BN (space group Fmm2, orthorhombic), [001]–[010] shear strain: +1.8% / BEEF-vdW (remark: doubtful: it relaxed to a cell whose proportions differ from the given one's by over 8%) / energy relative to the unstrained structure -0.011 meV per atom / τ_shear -0.023 GPa
Cs2HgGeSe4 (space group I-42m, tetragonal), [110] axis strained uniaxially by -3.6% / r2SCAN / energy relative to the unstrained structure 2.282 meV per atom / uniaxial normal stress (compression negative) -0.614 GPa
YbHgSn (space group P63mc, hexagonal), (0001)-plane biaxial strain: +1% / r2SCAN / energy relative to the unstrained structure 2.070 meV per atom / half-trace of the in-plane stress tensor (compression negative) 1.246 GPa
Mg2Zn3Se4Te (space group R3m, rhombohedral), under uniaxial strain of -3.6% in the [1-100] direction, other dimensions fixed / r2SCAN / energy relative to the unstrained structure 9.377 meV per atom / uniaxial normal stress (compression negative) -3.351 GPa
SbAsN6 (space group R3, rhombohedral), [11-20] axis strained uniaxially by +1.5% / PBEsol / energy relative to the unstrained structure 0.627 meV per atom / uniaxial normal stress (compression negative) 1.151 GPa
BaLaAgS3 (space group Cmcm, orthorhombic), [001] axis strained uniaxially by +3% / r2SCAN+SOC / energy relative to the unstrained structure 5.071 meV per atom / uniaxial normal stress (compression negative) 1.996 GPa
AgP2 (space group P21/c, monoclinic), (100)-plane biaxial strain: +2% / PET-OMat-S (machine-learned potential) / energy relative to the unstrained structure 4.876 meV per atom / half-trace of the in-plane stress tensor (compression negative) 2.017 GPa
Bi4Se3O4 (space group Amm2, orthorhombic), -3.6% biaxial strain parallel to (010), zero out-of-plane strain / r2SCAN / energy relative to the unstrained structure 29.72 meV per atom / half-trace of the in-plane stress tensor (compression negative) -7.338 GPa
HgZn3Se2Te2 (space group R3m, rhombohedral), [1-100] axis strained uniaxially by -1% / r2SCAN / energy relative to the unstrained structure 0.483 meV per atom / uniaxial normal stress (compression negative) -0.561 GPa
ZrTiS6 (space group Pm, monoclinic), [010]–[001] shear strain: +5.4% / r2SCAN+D3(BJ)-ATM / energy relative to the unstrained structure 3.250 meV per atom / τ_shear 0.936 GPa
Cu2ZnSnSe3Te (space group Cm), -1.2% biaxial strain in the (001) plane / PET-MAD-S 1.6 (machine-learned potential) / energy relative to the unstrained structure 1.428 meV per atom / half-trace of the in-plane stress tensor (compression negative) -0.803 GPa
CaO2 (space group Pna21, orthorhombic), (001)-plane biaxial strain: -1% / vdW-DF-cx / energy relative to the unstrained structure 1.434 meV per atom / half-trace of the in-plane stress tensor (compression negative) -1.647 GPa